InP (indium phosphide) (space group P4₂/mnm) by HSE06 hybrid DFT → unit-cell parameter a 7.200 Å, unit cell dimension c 4.179 Å, volumetric mass density 4.470 g/cc, ⟨dNN⟩ 2.536 Å, smallest interatomic separation 2.536 Å; vs experimental value: InP (cubic, F-43m): density = 4.79 g/cm³
TiNb2Mo3 (space group Cmm2) by PET-MAD-S 1.6 (machine-learned potential) (remark: without LO-TO splitting) → top zone-centre optical mode 223 1/cm